Computed values

GaAl3As3P (space group Pmm2) by DFT (r2SCAN) → ΔEf -0.61 eV per atom